Computed values

Q: What does EAM (force field) give for hcp gold (starting from hexagonal close packing)?
A: The energy relative to fcc is 9.54 meV atom⁻¹.